compound	symmetry	case	theory	remark	conduction-band effective mass [m0]
MoW3S6Se2	Cm	-1.6% uniaxial strain along [001]	GFN1-xTB (tight binding)	doubtful	0.90